Formula; Symmetry; Theory; Poisson's ratio (Hill average); Longitudinal speed of sound in a polycrystal [km/s]; Transverse speed of sound in a polycrystal [km/s]; Elastic Debye temperature [K]
Sn3ZnS4; Pm-3m; LDA; 0.296; 4.562; 2.457; 294.9